Simulation summary

At the r²SCAN+D3(BJ) level, Zr₃SSe₅ (space group #156) shows a volume of 25 Å³ per atom.